{"formula": "xenotime-type LuAsO₄", "xc": "r²SCAN", "ρ [g cm⁻³]": 6.91, "decomposition energy (negative if stable) [meV atom⁻¹]": -207, "cohesive energy Ec [eV per atom]": 5.67}
{"formula": "In3GaO6", "sg": "R-3", "xc": "r²SCAN", "ρ [g cm⁻³]": 6.94, "decomposition energy (negative if stable) [meV atom⁻¹]": 20, "cohesive energy Ec [eV per atom]": 4.60}